Formula, Space group, Case, Functional, Remark, Enthalpy with the Pm-3m phase taken as zero [meV atom⁻¹]
trigonal Te, P3_221, at 4 GPa, r²SCAN, doubtful, -38.01
rhombohedral BaTiO3, R3m, at 4 GPa, PBEsol, doubtful: it includes the strain energy of another functional's geometry, 1.10
orthorhombic SrNbO3, Cmcm, at 5 GPa, PET-OMat-S (machine-learned potential), -, 89.65
bcc Sn, Im-3m, at 0.5 GPa, LDA, doubtful, -13.48
PbHfO3, P4mm, at 4 GPa, r²SCAN, doubtful: it includes the strain energy of another functional's geometry, -27.27
NaTaO3, Pnma, at 8 GPa, PET-MAD-S 1.6+D3(BJ) (machine-learned potential), -, -69.49
Si, -, at 10 GPa, PET-MAD-S 1.6 (machine-learned potential), -, -181.9
tetragonal SrSnO3, I4/mcm, at 7.5 GPa, rigid-ion Morse (force field), -, -7.98
orthorhombic In, Cmme, at 1 GPa, PET-OMAD-S (machine-learned potential), -, -130.8